{"compound": "InGaZnO4 quenched into the amorphous state at 270 K ps⁻¹", "system": "Ga atom (bonded to 4 O at 1.83 to 1.90 Å), pristine structure from quench run 5", "method": "r2SCAN", "remark": "such values missed their lab check; a learned potential made the glass", "gallium-71 quadrupolar coupling C_Q [MHz]": 21.4, "η (EFG)": 0.86}